Calculated properties

stannite-type Cu2ZnGeS4 by Boltzmann equation in r2SCAN → r2SCAN BTE coherent share of κ_lat at room temperature 2.00 %, lattice thermal conductivity anisotropy ratio κ_max/κ_min at room temperature (BTE, r2SCAN) 1.15, lattice thermal conductivity along the least conductive direction at room temperature (BTE, r2SCAN) 8.39 W m-1 K-1, average relative linewidth ⟨Γ/ω⟩ at room temperature from the r2SCAN phonon Boltzmann equation 2.40 %, average κL (r2SCAN, 300 K) 9.2 W m-1 K-1
ZrAuIn (F-43m) by Boltzmann equation in r2SCAN → r2SCAN BTE coherent share of κ_lat at room temperature 0.49 %, lattice thermal conductivity anisotropy ratio κ_max/κ_min at room temperature (BTE, r2SCAN) 1.00, lattice thermal conductivity along the least conductive direction at room temperature (BTE, r2SCAN) 12.79 W m-1 K-1, average relative linewidth ⟨Γ/ω⟩ at room temperature from the r2SCAN phonon Boltzmann equation 0.53 %, average κL (r2SCAN, 300 K) 12.79 W m-1 K-1
Li2ZnSnSe4 (I-42m) by Boltzmann equation in r2SCAN+rVV10 → r2SCAN BTE coherent share of κ_lat at room temperature 1.05 %, lattice thermal conductivity anisotropy ratio κ_max/κ_min at room temperature (BTE, r2SCAN) 2.00, lattice thermal conductivity along the least conductive direction at room temperature (BTE, r2SCAN) 5.88 W m-1 K-1, average relative linewidth ⟨Γ/ω⟩ at room temperature from the r2SCAN phonon Boltzmann equation 1.07 %, average lattice thermal conductivity at room temperature (r2SCAN+rVV10) 9.78 W m-1 K-1
Ca2Hf3O8 (C2/m) by Boltzmann equation in r2SCAN → r2SCAN BTE coherent share of κ_lat at room temperature 4.09 %, lattice thermal conductivity anisotropy ratio κ_max/κ_min at room temperature (BTE, r2SCAN) 1.73, lattice thermal conductivity along the least conductive direction at room temperature (BTE, r2SCAN) 5.20 W m-1 K-1, average frequency-normalised phonon broadening at room temperature at the r2SCAN level 1.8 %, average κL (r2SCAN, 300 K) 7.14 W m-1 K-1
Mg3ZnS4 (P-43m) by Boltzmann equation in r2SCAN+rVV10 → r2SCAN BTE coherent share of κ_lat at room temperature 1.43 %, lattice thermal conductivity anisotropy ratio κ_max/κ_min at room temperature (BTE, r2SCAN) 1.00, smallest principal value of the lattice thermal conductivity tensor at room temperature from r²SCAN with van der Waals interactions 17.44 W m-1 K-1, average relative linewidth ⟨Γ/ω⟩ at room temperature from the r2SCAN phonon Boltzmann equation 0.81 %, directionally averaged lattice thermal conductivity κL at room temperature from the r2SCAN phonon BTE 17.44 W m-1 K-1
KWSbO6 (Ima2) by Boltzmann equation in r2SCAN → r2SCAN BTE coherent share of κ_lat at room temperature 18.95 %, lattice thermal conductivity anisotropy ratio κ_max/κ_min at room temperature (BTE, r2SCAN) 1.48, lattice thermal conductivity along the least conductive direction at room temperature (BTE, r2SCAN) 1.81 W m-1 K-1, average relative linewidth ⟨Γ/ω⟩ at room temperature from the r2SCAN phonon Boltzmann equation 3.28 %, average κL (r2SCAN, 300 K) 2.28 W m-1 K-1
Ag2InAlTe4 (I-4) by Boltzmann equation in r2SCAN+rVV10 → r2SCAN BTE coherent share of κ_lat at room temperature 5.28 %, lattice thermal conductivity anisotropy ratio κ_max/κ_min at room temperature (BTE, r2SCAN) 1.08, lattice thermal conductivity along the least conductive direction at room temperature (BTE, r2SCAN) 1.38 W m-1 K-1, average relative linewidth ⟨Γ/ω⟩ at room temperature from the r2SCAN phonon Boltzmann equation 3.78 %, directionally averaged lattice thermal conductivity κL at room temperature from the r2SCAN phonon BTE 1.45 W m-1 K-1
pyrite-type MgSe2 (Pa-3) by Boltzmann equation in r2SCAN → r2SCAN BTE coherent share of κ_lat at room temperature 2.39 %, lattice thermal conductivity anisotropy ratio κ_max/κ_min at room temperature (BTE, r2SCAN) 1.00, lattice thermal conductivity along the least conductive direction at room temperature (BTE, r2SCAN) 6.41 W m-1 K-1, average relative linewidth ⟨Γ/ω⟩ at room temperature from the r2SCAN phonon Boltzmann equation 1.25 %, average κL (r2SCAN, 300 K) 6.4 W m-1 K-1